Computed values

compound, symmetry, case, theory, remark, result, expt.
W2GaSi3, P4mm, "neutral W vacancy (next to 4 Ga and 6 Si), 24-atom cell, from the pure elements", DFT-LDA, doubtful: it includes the strain energy of another functional's geometry, formation energy 3.12 eV, -
Pb8Sn2S5Se5, "P-1, triclinic", "neutral antisite S on the Se sublattice (site 1 of 3), 40 atoms/cell", HSE, -, calculated maximum bandgap in the neighbourhood of the Fermi energy 0.418 eV; calculated HOMO-LUMO gap 0.418 eV, -
ScAl2N3, "I-4m2, tetragonal", -, r²SCAN, -, length of lattice vector a 3.201 Å; lattice constant c 13.69 Å, -
Pb3Cd2S5, "C2/m, monoclinic", "In substitutional on Pb (site 1 of 2), sublattice concentration 1/9", GGA-PBEsol, -, length of lattice vector a 6.987 Å; b 4.012 Å; lattice constant c 16.50 Å; average distance from the dopant site to its 6 nearest neighbors 2.722 Å; atomic volume change ΔΩ/Ω_0 -1.176 %, -
Pd3AgZn, "C2/m, monoclinic", "Li substitutional on Ag, sublattice concentration 1/6", HSE, "doubtful: the cells may differ in a second way, such as a distortion that only some of them made, so their differences needn't come from the stated change", density of states within about 0.4 eV of the Fermi energy 0.243 states/eV per atom, -
Y2SbTe, "R-3m, rhombohedral", "neutral vacancy on the Sb sublattice, 28-atom supercell, referenced to the pure elements", GGA-PBEsol, -, formation energy 3.40 eV, -
RbBS3, "P21/c, monoclinic", "(001) facet, t_film = 8.4 Å", HSE, -, specific surface energy 0.23 J/m^2, -
YTi2Co3, "P4/mmm, tetragonal", "(110) facet, t_film = 8.4 Å", r²SCAN+rVV10, -, density of states within about 0.2 eV of the Fermi energy 0.918 states/eV per atom, -
Y3Au4Si4, "Immm, orthorhombic", "Ag substitutional on Au (3-fold site), 25% Ag-doped", r²SCAN+SOC, -, density of states within about 0.4 eV of the Fermi energy 0.354 states/eV per atom, -
Sr2Pd4BiSb, C2/c, -, HSE, -, density of states within about 0.4 eV of the Fermi energy 0.333 states/eV per atom, -
Cs2ZnCl3F2, "Amm2, orthorhombic", -, r²SCAN, -, density 3.620 g/cm³; average nearest-neighbour interatomic distance 2.397 Å; length of lattice vector a 4.294 Å; b 9.438 Å; lattice constant c 10.76 Å; mean nearest-neighbour (NN) separation for fluorine 2.041 Å, -
MgTi2O4, "R3m, rhombohedral", "S substitutional on O (site 4 of 4), sublattice concentration 1/16", DFT-LDA, -, density of states within about 0.4 eV of the Fermi energy 0.507 states/eV per atom, -
ferroelectric orthorhombic HfO2, -, "Y substitutional on Hf, 6.25% Y-doped", r²SCAN, -, calculated maximum bandgap in the neighbourhood of the Fermi energy 4.880 eV; calculated HOMO-LUMO gap 0.000 eV, undoped HfO2 (amorphous): band gap = 5.7 eV (electron energy loss spectroscopy)
BaMnS2O8, P321, "neutral O vacancy (4-fold site), 36-atom cell", HISS, -, calculated maximum bandgap in the neighbourhood of the Fermi energy 6.470 eV; calculated HOMO-LUMO gap 6.470 eV; net μ_spin per cell 15 Bohr magnetons; maximum local spin moment 4.468 Bohr magnetons, -
KYIn2I6, "R3, rhombohedral", "neutral vacancy on the In sublattice (site 2 of 2), 30 atoms/cell", WC, -, net μ_spin per cell 0.998 Bohr magnetons; maximum local spin moment 0.306 Bohr magnetons, -
CrAu8Ag2, P-1, "(001) surface, 22.7 Å film", r²SCAN, not the ground state; doubtful: it includes the strain energy of another functional's geometry, specific surface energy 1.08 J/m^2, -
stillwellite-type PbBPO5, -, -, optB86b-vdW, doubtful: it includes the strain energy of another functional's geometry, formation enthalpy -2.29 eV atom⁻¹, -
Ta5Mo3, Pmm2, -, r²SCAN, -, length of lattice vector a 3.215 Å; b 6.452 Å; lattice constant c 6.561 Å, -
CoTeI, "Pmmn, orthorhombic", "isolated sheet, layer count 3", rVV10, -, density of states within about 0.2 eV of the Fermi energy 0.503 states/eV per atom, -
AuHS, "Aem2, orthorhombic", "isolated sheet, layer count 2", optB88-vdW, -, calculated minimum vertical band gap 2.324 eV, -
Ti4VAl2C3, "R3m, rhombohedral", -, BEEF-vdW, -, density of states within about 0.4 eV of the Fermi energy 0.423 states/eV per atom, -
Ag9Ge2O8I, C2/m, "Cl substituting for O (site 3 of 3), 1 in 16", HSE12, -, density of states within about 0.4 eV of the Fermi energy 0.045 states/eV per atom, -
TaMo3Se6Te2, P-6m2, -, rVV10, -, density of states within about 0.4 eV of the Fermi energy 0.284 states/eV per atom; shear modulus (VRH average) 19.45 GPa; polycrystalline Young's modulus (Hill) 50.82 GPa; C11 98.72 GPa; C12 54.90 GPa; C13 16.85 GPa, -
BaLaNi2As2, "P-3m1, trigonal", "(11-20) facet, t_film = 4.1 Å", GGA-PBEsol, -, specific surface energy 1.07 J/m^2, -